Simulation summary

| Crystal | System | Theory | Remark | Result |
|---|---|---|---|---|
| NH₂/NH-terminated β-Si₃N₄(0001) (6.0 NH₂ nm⁻², 6.0 NH nm⁻²) | band of the antisymmetric C-H stretch of CH3 bonded to N (the lower in wavenumber of 2 such; 2 modes per cell) at the reacting site before the step N-Hf(NH2)(NEtMe)2* + NH3 → N-Hf(NH2)2(NEtMe)* + HNEtMe (earlier: Hf(NEtMe)4 binds at N-H and loses NEtMe as HNEtMe, then NH3 replaces the grafted group's NEtMe with NH2, releasing HNEtMe), in-plane cell area of 1.5 nm² | r2SCAN+rVV10 | such values missed their lab check in r2SCAN+rVV10 | harmonic wavenumber of the band's lowest mode 2943 cm-1; harmonic wavenumber of the band's highest mode 2949 cm-1; harmonic wavenumber (as seen by a field normal to the surface) 2944 cm-1; harmonic wavenumber (as seen by a field parallel to the surface) 2949 cm-1 |
| bare Mo(110) | band of the antisymmetric C-H stretch of CH3 bonded to Mo and Si (2 modes per cell) at the reacting site after the step SiHMe3 → SiMe3* + H*, 1.1 nm² cell | r2SCAN+rVV10 | such values missed their lab check in r2SCAN+rVV10; the product may have lower forms | harmonic wavenumber of the band's lowest mode 3095 cm-1; harmonic wavenumber of the band's highest mode 3099 cm-1 |
| hydrogen-terminated silicon (100)-(2×1) with one hydrogen atom at each end of every dimer | band of the O-C stretch of CH3 bonded to O (mixed with the Si-O stretch of O bonded to C and Si; 2 modes per cell) at the reacting site after the step Si-H* + SiPh(OMe)3 → Si-SiPh(OMe)2* + MeOH, in-plane cell area of 1.2 nm² | r2SCAN+rVV10 | the product may have lower forms | harmonic wavenumber of the band's lowest mode 1082 cm-1; harmonic wavenumber of the band's highest mode 1100 cm-1; harmonic wavenumber (as seen by a field normal to the surface) 1082 cm-1; harmonic wavenumber (as seen by a field parallel to the surface) 1093 cm-1 |
| OH-terminated α-cristobalite SiO₂(101) with 4.9 single Si-OH groups per nm² | band of the Hf-Cl stretch of Cl bonded to Hf (mixed with the motion of the slab's own bonds; 3 modes per cell) at the reacting site after the step Al-O-H* + HfCl4 → Al-O-HfCl3* + HCl (earlier: AlMe3 monomer binds at O-H and loses Me as CH4, then H2O replaces the grafted group's Me with OH, releasing CH4 (twice)), in-plane cell area of 1.6 nm² | r2SCAN+rVV10 | such values missed their lab check in r2SCAN+rVV10; the product may have lower forms; less sure, as it couples to atoms that were held | harmonic wavenumber of the band's lowest mode 353 cm-1; harmonic wavenumber of the band's highest mode 384 cm-1; harmonic wavenumber (as seen by a field normal to the surface) 380 cm-1; harmonic wavenumber (as seen by a field parallel to the surface) 357 cm-1 |